When LaYV2O8 [I-4m2] is calculated with PBE0, the calculated band gap E_g is 5.28 eV.
We ran PBE on GaMgN(100) [P4/nmm] (4.8-Å-thick slab) and found that its calculated band gap E_g is 0.00 eV.
We ran rVV10 on TaSnTe4 [P2/m] and found that its calculated band gap E_g is 0.00 eV.
We ran LDA on a nanosheet of thallium fluoride-II (1L) and found that its calculated band gap E_g is 3.49 eV.
In experiments on Ca2SnO4 (Pbam), the band gap is 5.05 eV. When calcium orthostannate [Pbam] is calculated with PBE+D3(BJ), the calculated band gap E_g is 2.86 eV.
We ran r²SCAN on a slab model of the (110) surface of tantalum carbide (roughly 8 Å in thickness, outermost Ta sites occupied by Ti) and found that its calculated band gap E_g is 0.00 eV.
When a nanosheet of Mo2WS6 is calculated with HSE06, the calculated band gap E_g is 2.23 eV.
When ordered WSi1.5Ge0.5(010) [Amm2] (4.6-Å-thick slab) is calculated with PBE, the calculated band gap E_g is 0.00 eV.